| formula | space group | method | result |
|---|---|---|---|
| Li3Al2(PO4)3 | C2, No. 5 | an optimally tuned hybrid (PBE-based) | excess of the minimum direct energy gap over Eg as predicted by the optimally tuned hybrid 0.09 eV; tuned amount of Fock exchange in the short range 41.1 %; Wannier spread Ω of the orbital used for tuning 3.10 Å² |
| RbTaF6 | R-3 | an optimally tuned hybrid (PBE-based, with a spin-orbit correction) | excess of the minimum direct energy gap over Eg as predicted by the optimally tuned hybrid 0.03 eV |